monoclinic Ru₄Ag₂CuNi₅ (Cm, monoclinic), Cm atomic arrangement with 33% mixed pairs by GGA-PBEsol -> volume 13 Å³ per atom